Calculations on B2CeIr3 (space group P6/mmm) with DFT (r2SCAN) (remark: the magnetic order is undecided) yield a maximum magnetic moment on an individual atom of 0.86 μ_B, a saturation magnetization of 0.12 T, a Fermi-level spin polarization magnitude of 14 % and a ferromagnetic stabilization energy relative to the lowest competing magnetic order of 1 meV per magnetic atom. Calculations on Cl3CrRb (space group P4/mbm) with r²SCAN+U yield a ρ of 3.18 g/cm3. With DFT (r2SCAN), we obtain for Mo3Se4 (space group R-3) a ρ of 6.45 g/cm3, a ΔE vs. competing phases of 38 meV per atom, an E_coh of 4.46 eV per atom and an electronic DOS g(EF) of 0.50 per eV per atom. Experimentally, it has a density of 6.8 g/cm³ (X-ray density from lattice parameters). Calculations on CuF6Na4 (space group P-1) with DFT (r2SCAN) yield a computed band-gap energy of 1.62 eV.